compound; space group; functional; energy of formation [eV per atom]
trigonal VTaCN; P3m1, #156; SevenNet-0 (machine-learned potential); -0.62